Calculated properties

| Formula | Case | Theory | Remark | Result |
|---|---|---|---|---|
| O vacancy in amorphous In–Ga–O with a cation ratio In:Ga of 1:1 | over 32 sampled electron-trap-capable sites, E_C − E_F = 0 eV | HSE06 hybrid DFT | a learned potential made the glass; not checked against measurements | fraction of sites for which q = 0 is the stable charge state 19 % |
| oxygen vacancy in low-density amorphous InGaZnO4 (4.75 g/cm³) | over 27 sampled electron-trap-capable sites, E_C − E_F = 0 eV | HSE06 (relaxed in HSE06) | a learned potential made the glass; not checked against measurements | fraction of sites for which q = 0 is the stable charge state 81 %; fraction of sites for which q = +2 is the stable charge state 19 % |